| compound | space group | functional | log moment slope with log volume | hydrostatic bulk modulus [GPa] |
|---|---|---|---|---|
| CaCoNiSi2 | I-4m2 | r2SCAN | 2.12 | 109 |